## La1 Nd1 Pt6 Rh4 [Immm, #71]
DFT-PBEsol results
remark: doubtful
ΔH_mix relative to LaRh2Pt3 (Cmmm) and NdRh2Pt3 (Cmmm): 7.053 meV per atom